First-principles data

CsCl-type NiMn(110), 4.1-Å-thick slab
functional: DFT (PBEsol)
mean distance to the closest neighbouring atom: 2.405 Å
separation of the film's two opposite outermost atomic planes: 2.158 Å
minimum atomic pair distance r_min: 2.405 Å

CdO (Fm-3m), (110) surface, 8.5 Å film
functional: DFT (PBE)
mean distance to the closest neighbouring atom: 2.316 Å
separation of the film's two opposite outermost atomic planes: 6.589 Å
minimum atomic pair distance r_min: 2.285 Å